First-principles data

The (100) surface plane of tetragonal Cd₅Se₃Te₂ (No. 119) (6.6 Å film) was studied in GGA-PBEsol, where its E_surf equals 0.33 J/m².
Within PET-OMat-S (machine-learned potential), the (0001) surface plane of hexagonal Ba₃RuN₃ (No. 176) (10.9 Å film) is found to have an E_surf of 0.32 J/m².
The (100) surface plane of monoclinic Ta₃Mo (No. 11) (10.6 Å film) was studied in r²SCAN+SOC (remark: doubtful: it includes the strain energy of another functional's geometry), where its E_surf equals 3.07 J/m².
Within vdW-DF2, the (112̄0) surface plane of trigonal Ni₂CuAl₂ (No. 156) (5.9 Å film) (remark: doubtful: it includes the strain energy of another functional's geometry) is found to have an E_surf of 1.32 J/m².
When GaP (zinc-blende, F-43m) is measured, the surface energy is 1.9 J/m² ((110) face). Within PBEsol+D3, the (001) surface plane of tetragonal GaP (No. 136) (3.8 Å film) (remark: doubtful: it includes the strain energy of another functional's geometry) is found to have an E_surf of 0.88 J/m².
The (010) surface of LuWO4 (P2/c) (5.5 Å film) was studied in r²SCAN, where its E_surf equals 0.89 J/m².
Within r²SCAN+D4, the (110) surface plane of orthorhombic SrCO₃ (No. 40) (5.4 Å film) is found to have an E_surf of 0.57 J/m².
The (010) surface plane of orthorhombic BaCaSn (No. 62) (10.5 Å film) was studied in MS1 (remark: doubtful: it includes the strain energy of another functional's geometry), where its E_surf equals 0.62 J/m².
The (100) surface plane of monoclinic Nb₅V (No. 12) (14.5 Å film) was studied in r²SCAN+SOC (remark: doubtful: it includes the strain energy of another functional's geometry), where its E_surf equals 2.29 J/m².
The (0001) surface plane of trigonal Mg₃Ag₂Ga₄Al₂ (No. 164) (12.2 Å film) was studied in HSE (remark: doubtful: it includes the strain energy of another functional's geometry), where its E_surf equals 0.71 J/m².
Within r²SCAN+rVV10, the (001) surface plane of cubic PbTe₂ (No. 205) (11.4 Å film) is found to have an E_surf of 0.29 J/m².
The (11-20) surface of CoPtNiAl (R3m) (4.0 Å film) was studied in r²SCAN (remark: doubtful: it includes the strain energy of another functional's geometry), where its E_surf equals 1.75 J/m².
Within HSE, the (001) surface of Ag2Zn3Ga2 (C2/m) (19.6 Å film) (remark: doubtful: it includes the strain energy of another functional's geometry) is found to have an E_surf of 0.72 J/m².
Within GGA-PBEsol, the (110) surface plane of tetragonal NbNi₂Al (No. 123) (9.8 Å film) is found to have an E_surf of 2.21 J/m².
The (001) surface plane of orthorhombic SrRu₂Ge₂ (No. 70) (9.7 Å film) was studied in GGA-PBEsol, where its E_surf equals 2.23 J/m².
The (100) surface plane of tetragonal SrPd₂Au₄ (No. 139) (7.0 Å film) was studied in HISS (remark: doubtful: it includes the strain energy of another functional's geometry), where its E_surf equals 0.94 J/m².
Within HSE, the (001) surface plane of orthorhombic Ti₂MoGe₆ (No. 21) (20.1 Å film) (remark: doubtful: it includes the strain energy of another functional's geometry) is found to have an E_surf of 1.74 J/m².
The (010) surface of InGa2P2Sb (Imm2) (4.1 Å film) was studied in PET-MAD-S 1.6+D3(BJ) (machine-learned potential), where its E_surf equals 0.65 J/m².
Within LDA, the (101) surface plane of tetragonal U₃Si (4.8 Å film) (remark: doubtful: it includes the strain energy of another functional's geometry) is found to have an E_surf of 1.95 J/m².
The (100) surface of CaAg2GeSi (I4mm) (4.3 Å film) was studied in LDA (remark: doubtful: it includes the strain energy of another functional's geometry), where its E_surf equals 1.14 J/m².
The (112̄0) surface plane of trigonal Rb₂MgFeH₆ (No. 164) (11.9 Å film) was studied in r²SCAN, where its E_surf equals 0.36 J/m².
The (101̄1) surface plane of rhombohedral TaMo₆ (No. 166) (7.6 Å film) was studied in BEEF-vdW (remark: doubtful: it includes the strain energy of another functional's geometry), where its E_surf equals 3.24 J/m².
Within HSE, the (11-20) surface of Ir2Rh7 (P-31m) (4.6 Å film) (remark: doubtful: it includes the strain energy of another functional's geometry) is found to have an E_surf of 2.71 J/m².
The (101) surface plane of tetragonal SrNi₄In₂ (No. 140) (8.3 Å film) was studied in HSE (remark: doubtful: it includes the strain energy of another functional's geometry), where its E_surf equals 1.08 J/m².
The (112̄0) surface plane of hexagonal La₂PdNiSb₂ (No. 187) (4.5 Å film) was studied in vdW-DF2 (remark: doubtful: it includes the strain energy of another functional's geometry), where its E_surf equals 0.71 J/m².
The (010) surface plane of orthorhombic HfTiV₂O₈ (No. 65) (9.9 Å film) was studied in GGA-PBEsol, where its E_surf equals 0.67 J/m².
Within vdW-DF3-opt2, the (100) surface plane of tetragonal La₂Sc₂BiSb (No. 107) (9.0 Å film) (remark: doubtful: it includes the strain energy of another functional's geometry) is found to have an E_surf of 1.11 J/m².
Within SevenNet-0 (machine-learned potential), the (010) surface of YNiGa (Pnma) (6.4 Å film) is found to have an E_surf of 1.14 J/m².
The (010) surface plane of monoclinic Li₂CaBr₄ (No. 12) (8.5 Å film) was studied in PET-MAD-S 1.6+D3(BJ) (machine-learned potential), where its E_surf equals 0.39 J/m².
The (10-10) surface of La3IrPd2Sn3 (P-62m) (13.1 Å film) was studied in PET-OMat-S (machine-learned potential), where its E_surf equals 0.84 J/m².
The (100) surface plane of monoclinic CoPdNi (No. 12) (15.9 Å film) was studied in GGA-PBEsol, where its E_surf equals 2.08 J/m².
Measurements on Pt (Fm-3m) find a mean surface energy of 2.28 J/m² (polycrystal). Within r²SCAN, the (111) surface plane of Pt (9.0 Å film) is found to have an E_surf of 1.70 J/m².